* *MoOCl$_{4}$ + *SiCl$_{3}$ → *MoOCl$_{3}$ + *SiCl$_{4}$ on Si-terminated Mo$_{3}$Si(110): rev-vdW-DF2 (remark: this method missed its lab check; the top lies below the separated reactants or products) transition-state energy relative to the separately adsorbed reactants 0.73 eV
* aqueous cleavage of the Si-O bond of Si(OH)-O at a corner of the prism Si6O9, on the edge between its two triangles, whose other corners bear H (a cluster model of SiO2) by HF, 3 additional explicit H₂O, etchant at 1 mol L⁻¹, associative reaction path: LC-ωPBE-D3(BJ)/SMD//B3LYP-D4 (remark: this method missed its lab check; the change with temperature is unreliable) log10 k (Eyring, per bond, k in s⁻¹, 80 °C, 1 M etchant) 1.7
* amorphous SiO2 with 4.1 OH per nm², reaction O-H* + RuO4 → O-RuO3(OH)* at a full inhibitor layer of methanesulfonic acid (bound by MeSO3H + OH* → CH3SO3* + H2O; 3.4 per nm²), less one molecule per cell,, 1.45 nm² cell, gas at 10 Pa: transition-state theory on ωB97M-V//r2SCAN+rVV10 (remark: not checked against measurements; its electronic state is in doubt; one patch of a glass that a learned potential made; the product can fall back, so it assumes a further step that takes 1 s; the slab has a lower form; with estimated vibrations) log10 of the net rate per site in s⁻¹ at 150 °C, ignoring competing reactions -21.5, log10 of the net rate per site in s⁻¹ at 250 °C, ignoring competing reactions -19.8, log10 of the net rate per site in s⁻¹ at 350 °C, ignoring competing reactions -18.5
* CH3Br adsorbed on Mo(111): r2SCAN+rVV10//rev-vdW-DF2 (remark: the same calculation in rev-vdW-DF2 missed its lab check on binding energies) harmonic free energy of adsorption at 10 Pa and 200 °C 0.18 eV, harmonic free energy of adsorption at 10 Pa and 300 °C 0.39 eV, harmonic free energy of adsorption at 10 Pa and 400 °C 0.60 eV
* monoclinic ordered In$_{0.125}$Al$_{0.875}$N (space group Cm, #8), point defect Nb$_{\mathrm{In}}$, alloy with ordered site occupancies: r2SCAN with HSE06 band edges (remark: such peaks were too low in GaN) emission peak energy for radiative hole capture in charge state +1 2.21 eV
* gas-phase reaction SnMe3(nPr) → SnHMe3 + propene: ωB97M(2)//PBE0-D3(BJ) (remark: not checked against measurements) one-step enthalpic barrier at 298 K 316.8 kJ/mol
* hydroxyl-covered α-Al$_{2}$O$_{3}$(0001) surface bearing 15.3 bridging OH groups nm⁻², reaction O-H* + Hf(NEt2)4 → O-Hf(NEt2)3* + HNEt2 (first ligand exchange), surface cell area 1.37 nm²: ωB97M-V//r2SCAN+rVV10 (remark: not checked against measurements; includes a rearrangement after desorption; other bonds change too) desorption energy of the gas-phase product -1.08 eV
* aqueous [CeCl2(H2O)7]⁺ ion, capped square antiprismatic, doublet: B3LYP-D4/C-PCM with no outer waters minimum cerium-to-chlorine bond distance 2.917 angstrom, longest Ce–Cl bond distance 3.008 angstrom, shortest cerium–water bond length 2.590 angstrom, length of the longest cerium–water bond 2.623 angstrom
* Si(100)-(2×1), with one H on each dimer atom, F atom (in C5H6F3O2; bonded to C; one of 3 alike) of reacted trifluoroacetylacetone (enol) (turned into C5H6F3O2 (with H from the slab, on Si)), coverage 0.85 per nm²: HSE06 ΔSCF on r2SCAN+rVV10 geometries (remark: its lab check passed, but had no case like this; other products may be lower) F 1s core ionization energy (relative to the vacuum level of the surface with no adsorbate, calibrated using one experimental peak) 692.27 eV
* gaseous HfCp2(OH)2, name: bis(cyclopentadienyl)dihydroxohafnium: binary-encounter-Bethe (BEB) theory on Hartree-Fock orbitals with an ωB97M-V threshold (remark: not checked against measurements; Hartree-Fock's electronic state may differ from DFT's) total electron ionization cross section at 10 eV 0.606 Å², total electron ionization cross section at 12 eV 1.96 Å², total electron ionization cross section at 15 eV 4.32 Å², total electron ionization cross section at 20 eV 9.94 Å², total electron ionization cross section at 30 eV 18.7 Å², total electron ionization cross section at 50 eV 26.3 Å²
* cubic platinum (space group Fm$\bar{3}$m, #225), interstitial fluorine diffusion, at the highest-energy saddle point for 3D diffusion, F coordinated by 4 Pt: r2SCAN (remark: run without spin, though r2SCAN would give the crystal moments) d$_{min}$(F-Pt) 2.00 angstrom, distance between the F atom and the closest Pt site of the perfect lattice 1.44 angstrom, fluorine hopping distance 1.97 angstrom
* rhombohedral yttrium oxyfluoride (space group R$\bar{3}$m, #166), point defect Sb$_{\mathrm{Y}}$: r2SCAN Q$_{Bader}$(Sb), q = +2 3.03 e, Q$_{Bader}$(Sb), q = 0 2.04 e
* wurtzite gallium nitride (space group P6$_{3}$mc, #186), N$_{\mathrm{i}}$–Al$_{\mathrm{Ga}}$ complex, charge 0, spin 1/2, about C1 symmetry, nucleus: Al with 5 N at 1.85 to 2.15 Å, part of the defect, 1.85 Å from the atom with the most spin: HSE06 (remark: the isotropic part lacks core polarization) ²⁷Al isotropic hyperfine coupling constant -9.60 MHz, axial part b of the aluminum-27 hyperfine interaction (A∥ = A$_{iso}$ + 2b) 2.22 MHz
* β-Si$_{3}$N$_{4}$(0001) functionalized with NH$_{2}$ at 6.0/nm² and NH at 6.0/nm², band of the symmetric C-H stretch of CH3 bonded to N (4 modes per cell) at the reacting site after the step N-H* + Hf(NMe2)4 → N-Hf(NMe2)3* + HNMe2, 1.5 nm² supercell: PBEsol (remark: the product may have lower forms) mean length of the bonds involved in the stretch 1.114 angstrom
* tetragonal copper dialuminide (space group I4/mcm, #140), point defect N$_{\mathrm{i}}$, θ-phase supercell with 96 lattice sites: r2SCAN d$_{min}$(N-Al) 1.89 angstrom, N coordination number (CN) 4, Ω$_{rel}$ 6.1 Å³, lowest eigenvalue of the elastic dipole tensor 0.7 eV, middle eigenvalue of the elastic dipole P$_{ij}$ 6.4 eV, maximum principal value of the elastic dipole P$_{ij}$ 6.4 eV
* gas-phase dissociative ionization e⁻ + ZrCl3(dmp) → ZrCl2(dmp) + Cl⁺ + 2 e⁻, dmp: 3-dimethylaminopropyl: ωB97M-V//ωB97X-D3(BJ) (remark: not checked against measurements) thermochemical onset at 0 K 17.89 eV